DFT results

Within TASK, Te substituting for Cl in Cs2HfF4Cl2 (C2/m) (1 in 8) is found to have a net spin moment of the cell of 1 μB and a largest spin moment on one atom of 0.506 μB.
The (100) surface of La5Se4S (I4/mmm) (4.2 Å film) was studied in HSE06 (remark: doubtful: it includes the strain energy of another functional's geometry), where its surface energy equals 0.9 J/m².
The (11-20) surface of Mg3La2Zn3 (R3m) (12.5 Å film) was studied in WC (remark: doubtful: it includes the strain energy of another functional's geometry), where its surface energy equals 1.2 J/m².
the Pt-Pd compound PtPd3 (I4/mmm) was studied in HSE06, where its computed band gap equals 0.0 eV.
A 2D sheet of Hf2TaSe6 (hafnium tantalum selenide) (C2/m) (1 layer thick) was studied in rev-vdW-DF2, where its formation energy equals -1.1 eV per atom.
Within PBEsol, the Pd-In compound PdIn6 (P4/mmm) is found to have a density of states within about 0.4 eV of the Fermi level of 0.455 states/eV per atom.
Within HISS+SOC, hexalithium uranate(10-11) surface (R-3m) (10.3 Å thick layer) is found to have a computed band gap of 4.8 eV.
The (010) face of Ag-Ga-Al compound Ag3GaAl2 (Pmmn) (13.1 Å thick layer) was studied in HSE06, where its density of states within about 0.2 eV of the Fermi level equals 0.197 states/eV per atom.